[vdW-DF-cx] AlB2 (P6/mmm): electronic DOS in a window of about ±0.4 eV centered on the Fermi energy = 0.125 states/eV per atom
[BLYP+U] VY6O12 (No. 148): electronic DOS in a window of about ±0.4 eV centered on the Fermi energy = 0.604 states/eV per atom
[AM05] AlZn2Pt (No. 194), Al-site Ge, 1 out of 8: electronic DOS in a window of about ±0.4 eV centered on the Fermi energy = 0.206 states/eV per atom
[HSE06] CuY3O (No. 63), neutral vacant Cu site, 30 atoms per supercell: electronic DOS in a window of about ±0.4 eV centered on the Fermi energy = 0.639 states/eV per atom
[PBEsol] Ga3Ir2La2 (No. 12): electronic DOS in a window of about ±0.4 eV centered on the Fermi energy = 0.566 states/eV per atom, Voigt–Reuss–Hill shear modulus = 39.35 GPa, polycrystalline Young's modulus (Hill) = 105.4 GPa, maximum zone-centre phonon frequency ω_max of the modelled cell = 229.8 cm⁻¹, Poisson's ratio (Voigt–Reuss–Hill average) = 0.340, polycrystalline P-wave velocity = 3.960 km/s
[TM] GaPdLaN (No. 129): electronic DOS in a window of about ±0.4 eV centered on the Fermi energy = 0.354 states/eV per atom
[PBEsol] Ga6RhSr (No. 123): electronic DOS in a window of about ±0.4 eV centered on the Fermi energy = 0.337 states/eV per atom
[PBEsol] Ag3GeTe4 (No. 31): electronic DOS in a window of about ±0.4 eV centered on the Fermi energy = 0.458 states/eV per atom
[OFR2] ZrHfSe2Te2 (No. 6): electronic DOS in a window of about ±0.4 eV centered on the Fermi energy = 0.181 states/eV per atom
[PBEsol] Sn4InPd3Sr2 (No. 115), neutral vacant Sn site (site 3 of 3), 30 atoms per supercell: electronic DOS in a window of about ±0.4 eV centered on the Fermi energy = 0.484 states/eV per atom
[HSE06] Al4Ag3MgSr2 (No. 115): electronic DOS in a window of about ±0.4 eV centered on the Fermi energy = 0.446 states/eV per atom
[LDA] Al2Cu3Te6 (No. 146): electronic DOS in a window of about ±0.4 eV centered on the Fermi energy = 0.516 states/eV per atom
[PBEsol+SOC] CoFe9Mn2 (No. 187) (remark: not the ground state): electronic DOS in a window of about ±0.4 eV centered on the Fermi energy = 1.708 states/eV per atom, largest on-site spin moment = 2.621 μB, maximum on-site orbital magnetic moment (absolute value) = 0.094 μB
[PBEsol] W3Mo3RhPt (P-4m2): electronic DOS in a window of about ±0.4 eV centered on the Fermi energy = 0.915 states/eV per atom
[HSE06] CuSr (No. 62), Sr-site La (7-fold site), 1 out of 16: electronic DOS in a window of about ±0.4 eV centered on the Fermi energy = 0.509 states/eV per atom
[r²SCAN-L] double perovskite OsLiBa2O6, O-site S, 16.7% S doping: electronic DOS in a window of about ±0.4 eV centered on the Fermi energy = 0.585 states/eV per atom
[PBEsol] YLa2Sb2 (No. 127): electronic DOS in a window of about ±0.4 eV centered on the Fermi energy = 0.908 states/eV per atom
[vdW-DF-cx] Al5GaSrBa4 (No. 187): electronic DOS in a window of about ±0.4 eV centered on the Fermi energy = 0.646 states/eV per atom
[HSE06] Ti2VRuO6 (R3), neutral Ti vacancy (site 2 of 2), 40-atom cell: electronic DOS in a window of about ±0.4 eV centered on the Fermi energy = 0.000 states/eV per atom, total spin magnetic moment of the cell = 8 μB, largest on-site spin moment = 1.641 μB
[HISS] InPt3 (No. 194), neutral Pt antisite on the In site, 24 atoms per supercell: electronic DOS in a window of about ±0.4 eV centered on the Fermi energy = 0.708 states/eV per atom
[rSCAN] MoHfN2 (No. 187): electronic DOS in a window of about ±0.4 eV centered on the Fermi energy = 0.408 states/eV per atom
[PBEsol] FeHf6Se2 (No. 157), neutral vacant Se site, 27 atoms per supercell: electronic DOS in a window of about ±0.4 eV centered on the Fermi energy = 0.801 states/eV per atom
[LDA] Sn2GeTe3Se (No. 8): electronic DOS in a window of about ±0.4 eV centered on the Fermi energy = 0.371 states/eV per atom, Voigt–Reuss–Hill shear modulus = 15.88 GPa, polycrystalline Young's modulus (Hill) = 41.90 GPa, maximum zone-centre phonon frequency ω_max of the modelled cell = 187.8 cm⁻¹, E_mix (ref. Sn2GeTe4 and Sn2GeSe4, both C2/m) = 2.852 meV atom⁻¹, Poisson's ratio (Voigt–Reuss–Hill average) = 0.320
[PBEsol] AlMnYS4 (No. 74), Al-site Ga, 1 out of 4 (remark: not the ground state; doubtful: the moment doesn't fit the electron count, so bands are partly filled on this k-mesh): electronic DOS in a window of about ±0.4 eV centered on the Fermi energy = 0.186 states/eV per atom, spin polarisation near the Fermi level = 58.22 %, total spin magnetic moment of the cell = 19.32 μB, largest on-site spin moment = 4.224 μB